Ba4Ge2O (P21/m), Pb substituting for Ge (site 1 of 2), 1 in 8 by r2SCAN+SOC (remark: doubtful: it includes the strain energy of another functional's geometry) -> substitution energy -0.27 eV
copper zinc gallium telluride (Cu₂ZnGaTe₄) (I4̄2m), Fe_Zn center, 1 in 4 by SevenNet-0 (machine-learned potential) -> substitution energy 1.10 eV
barium scandium niobium oxide (Ba₃ScNb₂O₉) (P3̄m1), La_Ba center (site 2 of 2), 1 in 6 by r2SCAN meta-GGA (remark: doubtful: it includes the strain energy of another functional's geometry) -> substitution energy 0.25 eV
silver copper titanium sulfide (Ag₂CuTiS₄) (I4̄2m), vanadium-on-Ti substitution, 1 in 4 by r2SCAN meta-GGA -> substitution energy 0.82 eV
AuAg2Sn (I-4m2), In substituting for Ag (site 1 of 2), 1 in 16 by SG4 (remark: doubtful: it includes the strain energy of another functional's geometry) -> substitution energy 0.58 eV
TbCu₄In intermetallic (F4̄3m), Zn_Cu center, 1 in 16 by HSE06 hybrid DFT (remark: doubtful: it includes the strain energy of another functional's geometry) -> substitution energy 0.24 eV
Zr₅In intermetallic (P6̄2m), Cd_In center, 1 in 6 by HSE06 hybrid DFT -> substitution energy 0.77 eV
yttrium silicide (Y₅Si₃) (Fmmm), Ga_Si center (10-fold site), 1 in 12 by HSE06 hybrid DFT -> substitution energy 0.09 eV
TiMo₂Al intermetallic (F4̄3m), Ga_Al center, 1 in 16 by r2SCAN meta-GGA -> substitution energy 0.10 eV
Zn₃S₂Se (P4̄m2), Te_Se center, 1 in 8 by PET-OMat-S (machine-learned potential) -> substitution energy 0.78 eV
stannite Cu2ZnSiTe4 (I-42m), Sc substituting for Zn, 1 in 5 by r2SCAN meta-GGA (remark: doubtful) -> substitution energy -0.77 eV
scheelite-type ZrSiO₄, Se_Si center, 1 in 4 by DFT-LDA (remark: doubtful: it includes the strain energy of another functional's geometry) -> substitution energy 7.90 eV